Calculated properties

- ordered ZnS0.25Te0.75 (P3m1), antimony on the tellurium site (site 2 of 3), 1-in-12 replacement: PBEsol substitution energy 1.33 eV